Computed values

Si2CGe in P-4m2 / PW91 (remark: doubtful: it includes the strain energy of another functional's geometry) / formation energy from the elements 0.3 eV per atom
N4 Ni3 in Fd-3m, cubic / r²SCAN / formation energy from the elements 0.5 eV per atom
W2SSe3 in P-3m1, P-3m1 order with 20% unlike pairs / SCAN (remark: doubtful: it includes the strain energy of another functional's geometry) / formation energy from the elements -0.6 eV per atom
PbVGe2 in P3m1 / PET-OMat-S (machine-learned potential) / formation energy from the elements 0.2 eV per atom
Cu3CS in Amm2 / PBE / formation energy from the elements 0.5 eV per atom
Mo1 S1 Se1 in P-6m2, hexagonal / LDA (remark: doubtful: it includes the strain energy of another functional's geometry) / formation energy from the elements -0.9 eV per atom
B6 N5 Sb1 in Amm2, orthorhombic / SevenNet-0 (machine-learned potential) (remark: doubtful: it includes the strain energy of another functional's geometry) / formation energy from the elements -0.3 eV per atom
Ir3NiSi8 in R-3m / LAK (remark: doubtful: it includes the strain energy of another functional's geometry) / formation energy from the elements -0.4 eV per atom